{"compound": "monoclinic HfO2", "system": "interstitial carbon (C_i), charge +1, C1 symmetry, local vibrational mode: the highest of 2", "method": "DFT (r2SCAN)", "remark": "its lab check passed, but had no case like this", "vibrational frequency in the harmonic approximation [1/cm]": 1013, "vibrational frequency in the harmonic approximation with the defect's C labelled as ¹³C rather than ¹²C [1/cm]": 986}
{"compound": "Si(001)-(2×1):H surface (termination intact outside the sites involved)", "system": "gain peak (mostly the symmetric Si-H stretch of SiH3 bonded to Ge) in the infrared difference spectrum (after less before, reacting groups only, field normal to the surface, 20 cm-1 line width) of the step Si2H6(g) → SiH3* + SiH3* (at the two atoms of one dimer (bare Ge and bare Ge)), computational cell 2.4 nm² in area", "method": "r²SCAN+rVV10", "remark": "the product may have lower forms", "vibrational frequency in the harmonic approximation [1/cm]": 2202}
{"compound": "β-Si3N4(0001) with 6.0 NH2 and 6.0 NH per nm²", "system": "band of the C-H stretch of CH3 bonded to N (mixed with the symmetric C-H stretch of CH3 bonded to N; the 3rd highest in wavenumber of 3 such; 2 modes per cell) at the reacting site after the step N-H* + HfCp(NMe2)3 → N-Hf(C5H5)(NMe2)2* + HNMe2, 1.5 nm² cell", "method": "rev-vdW-DF2", "remark": "such values missed their lab check in r2SCAN+rVV10; the product may have lower forms", "intensity-weighted harmonic frequency ΣI_iω_i/ΣI_i [1/cm]": 2836}
{"compound": "clean (0001) surface of ruthenium", "system": "band of the symmetric Ru-F stretch of F bonded to three Ru (one mode per cell) at the reacting site before the step F* + H* → HF (earlier: HF dissociates at a bond to H), computational cell 1.0 nm² in area", "method": "r²SCAN+rVV10", "remark": "such values missed their lab check in r2SCAN+rVV10", "vibrational frequency in the harmonic approximation [1/cm]": 376, "ω_harm (D in place of H) [1/cm]": 376}